DFT results

rev-vdW-DF2 gives orthorhombic ordered Ga$_{0.5}$Al$_{0.5}$BN$_{2}$ [Pmm2] a lattice constant a of 2.933 Å, a lattice constant b of 5.495 Å, a lattice constant c of 5.073 Å, a density of 3.540 g/cm³ and a mean distance to the nearest neighbour of 1.685 Å.